(H2)_i in a-InGaZnO4 (270 K/ps quench), E_F = E_CBM, with respect to H2(g); HSE06 (relaxed in HSE06) (remark: a learned potential made the glass; not checked against measurements); standard deviation over sites beside voids of the formation energy (charge 0, where H2 stays whole): 0.12 eV